First-principles data

r2SCAN+U+rVV10 predicts that rubidium manganese palladium bromide (Rb$_2$MnPdBr$_6$) (Fm-3m) has a CBM effective mass of 0.40 m_e. r2SCAN+rVV10 gives Nb$_3$AtBr$_7$ (P3m1) a CBM effective mass of 6.40 m_e. r2SCAN+rVV10 predicts that VO(S2O7)(SO4) (P-1) has a CBM effective mass of 28.00 m_e. r2SCAN+U gives CsGaVF6 (P312) a CBM effective mass of 0.60 m_e.